Simulation summary

NbV₂Ru₃ (space group P4/mmm)
functional: r2SCAN meta-GGA
main component V_zz of the EFG tensor at Nb: -2.40 ×10²¹ V/m²
quadrupole asymmetry parameter for niobium: 0.00
magnitude of C_Q(Nb): 18.6 MHz
highest ν_NQR(Nb): 3.10 MHz
main component V_zz of the EFG tensor at V: 1.53 ×10²¹ V/m²
quadrupole asymmetry parameter for vanadium: 0.00